{"formula": "amorphous indium zinc oxide with an atomic In:Zn ratio of 1:2", "case": "O atom (bonded to 4 Zn; 3.04 Å from the defect) at an O vacancy holding one H (charge +1; as H on metal; the missing O was bonded to 1 In and 3 Zn; nearest metals Zn at 1.6 Å, Zn at 2.3 Å, In at 2.3 Å, Zn at 2.9 Å and Zn at 3.6 Å)", "xc": "r2SCAN meta-GGA", "remark": "such values missed their lab check; a learned potential made the glass; includes a lasting rearrangement of the glass", "¹⁷O C_Q [MHz]": 2.40, "EFG asymmetry parameter η": 0.53}